With r2SCAN, we obtain for Ti2O9P2 (space group P-1) (absolute temperature 300 K) a lattice contribution to the thermal conductivity along a within one grain of size 100 nm of 3.0 W m-1 K-1, a grain-interior phonon thermal conductivity parallel to b at 100 nm grain size of 2.3 W m-1 K-1 and a lattice thermal conductivity along the c axis within a single 100 nm grain of 3.0 W m-1 K-1.

With r²SCAN+rVV10 with HSE06 band edges, we obtain for the interface between CuZn(110) and α-cristobalite-structured SiO2(111) a barrier height Φ_Bn of 2.94 eV.